1. hydroxylated monoclinic HfO<sub>2</sub> (001) slab, 7.6 bridging OH per nm², etch step *Hf + *OH + HF(g) → *Hf-F + H2O(g) (HF turning OH into H2O), 1.06 nm² slab cell: ωB97M-V//r²SCAN+rVV10 (remark: not checked against measurements; a better way to the gas may need less; the barrier may be largely the molecule's release from another site) maximum energy climb along the path through desorption, from any state to a later one 0.56 eV
2. diamond cubic silicon, antimony–hydrogen defect pair (Sb<sub>Si</sub>–H<sub>i</sub>), total spin moment of 0 μB in the +2 charge state and 1 μB in the +1 charge state: r2SCAN (remark: one charge is never the lowest (negative U); the pair isn't bound at some charges; such energies were too low in their lab check) vertical transition energy for radiative electron capture, initial charge state +2 0.39 eV, vertical defect-to-conduction-band transition energy, initial charge +1 0.48 eV, vertical emission energy for radiative capture of a hole by the defect in charge state +1 0.29 eV, E<sub>abs</sub> for hole photoemission to the valence band from q = +2 (vertical) 0.39 eV
3. the aqueous equilibrium [Cu(C2H3O2)(H2O)] ⇌ [Cu(C2H3O2)(OH)]⁻ + H⁺, ligand, in any protonation state: acetate: DLPNO-CCSD(T)/CBS//B3LYP-D4 plus ωB97M-V/SMD solvation with no outer waters and a literature proton hydration energy (remark: the same calculation in ωB97M-V/SMD missed its lab check; the method's mean absolute error on like measurements is 4.4 log units) pK_a at 25 °C 9.0
4. reaction of Co(CH<sub>2</sub>CHCH<sub>2</sub>)(CO)<sub>3</sub> with SiH<sub>4</sub> to form Co(SiH<sub>3</sub>)(CO)<sub>3</sub> and CH<sub>3</sub>CHCH<sub>2</sub> in the gas phase: PBE0-D3(BJ)//ωB97X-D3(BJ) (remark: not checked against measurements) reaction enthalpy ΔH<sub>r</sub> (298 K) 25.7 kJ mol⁻¹
5. GaF<sub>3</sub>(01-12) with an extra GaF<sub>3</sub> formula unit, reaction Ga(CH3)* + 2 F* → GaF2(CH3)(g) at the added Ga atom (originally bonded to 6 F), 2.01 nm² slab cell: ωB97M-V//r²SCAN+rVV10 (remark: not checked against measurements) desorption energy of the etching product 2.84 eV
6. reduced-density amorphous InGaZnO<sub>4</sub> (ρ = 5.53 g cm⁻³), Ga atom (bonded to 5 O; 3.69 Å from the defect) at an O vacancy (charge +2; the missing O was bonded to 2 In and 1 Ga; nearest metals In at 2.1 Å, In at 2.5 Å, Ga at 2.6 Å, Ga at 3.2 Å and Zn at 3.6 Å): HSE06 on r²SCAN geometries (remark: such values missed their lab check; a learned potential made the glass; includes a lasting rearrangement of the glass) nuclear quadrupole coupling constant C_Q of ⁷¹Ga 11.4 MHz
7. 3C-silicon carbide (F-43m, No. 216), zinc atom occupying a carbon lattice site, charge state +4, Zn relaxed off-center, resembling an interstitial–vacancy pair: PBEsol (remark: from a small supercell, whose images affect the defect strongly) Zn self-force constant along the softest principal axis 6.8 eV/Å², middle eigenvalue of the on-site force-constant matrix of Zn 14.0 eV/Å², on-site force constant of Zn along the stiffest direction 14.0 eV/Å²
8. BN (boron nitride) (F-43m, No. 216), arsenic in an interstitial position, charge state -1, free-carrier scattering neglected: HSE06 (partly with r²SCAN force constants) + T-matrix and Boltzmann transport (remark: the same calculation in r2SCAN missed its lab check on dopants that give free carriers; the defect's scattering is probably a little low; from a small supercell, whose images affect the defect strongly) defect concentration giving Δκ<sub>L</sub>/κ<sub>L</sub>,0 = −10% at 300 K 1.6e+18 per cm³, defect concentration giving Δκ<sub>L</sub>/κ<sub>L</sub>,0 = −50% at 300 K 2.9e+19 per cm³
9. Al<sub>3</sub>Sc (scandium trialuminide) (Pm-3m, No. 221), off-center F_Al: LAK + defect scattering theory (remark: not checked against measurements) dilute-limit defect resistivity per at.% 20.0 μΩ cm per at.%
10. Al<sub>3</sub>Ti (titanium trialuminide) (I4/mmm, No. 139), (1 0 3) facet, outer planes as cut: Al/Ti/Al/Al at depths of 0.0/0.6/1.1/1.7 Å, axes: 3.8 × 3.8 × 8.6 Å: rev-vdW-DF2 (remark: not checked against measurements) vacuum work function 4.34 eV
11. the gas-phase reaction Si(CF3)(OMe)3 → Si(OMe)3 + CF3: a collision-limit estimate on PBE0-D3(BJ) (remark: not checked against measurements) log10 of the upper limit to the high-pressure-limit rate constant (s⁻¹) at 200 °C -20.7, log10 of the upper limit to the high-pressure-limit rate constant (s⁻¹) at 300 °C -13.6, log10 of the upper limit to the high-pressure-limit rate constant (s⁻¹) at 400 °C -8.7
12. the gas-phase dissociative electron attachment e⁻ + IrHF3 → IrHF2 + F⁻: r²SCAN-D4//ωB97X-D3(BJ) (remark: not checked against measurements) thermochemical threshold at 0 K -0.26 eV